First-principles data

| Formula | System | Method | Remark | d(Hf_ads–O_surf), shortest [angstrom] | d(N_ads–Ru_surf), shortest [angstrom] | Precursor Hf height above the top non-hydrogen atom of the undisturbed layer [angstrom] | Total Bader charge of the adsorbed molecule [e] |
|---|---|---|---|---|---|---|---|
| native-oxide model for ruthenium consisting of a disordered RuO$_{2}$ layer on Ru(0001) with 3.8 OH per square nanometre | tetrakis(dimethylamido)hafnium adsorbed on a full inhibitor layer of 3-hexyne (bound by hexyne → C6H10*; 0.6 per nm²), 1.57 nm² periodic slab model | r²SCAN+rVV10 | one patch of a glass that a learned potential made | 2.20 | 2.09 | -1.0 | 0.69 |